Calculated properties

According to PBE0, ordered Al2Te2.5S0.5 in Cm (remark: doubtful: it includes the strain energy of another functional's geometry) has a mixing energy relative to Al2S3 and Al2Te3 in the I41md structure of 0.258 meV per atom.
At the r2SCAN level, Al4Te3S3 in Cm shows a mixing energy relative to Al2S3 and Al2Te3 in the I41md structure of -18.32 meV per atom.